{"formula": "thermal ALD of Pt on Pt(111) using sequential pulses of Pt(acac)2, O2 and H2", "case": "doses: 10 Pa for 2 s then 100 Pa for 10 s then 100 Pa for 10 s, with 5 s purges, acac: acetylacetonate", "xc": "a mean-field microkinetic model on r²SCAN+rVV10//rev-vdW-DF2 (worse than guessing on published processes)", "remark": "this model missed its lab check; the model has no sink for the precursor's carbon, so any that stays limits growth; self-limited growth", "net Pt growth per cycle (100 °C) [atoms/nm²]": 0.47, "net Pt growth per cycle (200 °C) [atoms/nm²]": 1.5, "net Pt growth per cycle (300 °C) [atoms/nm²]": 1.8, "net Pt growth per cycle (400 °C) [atoms/nm²]": 1.5}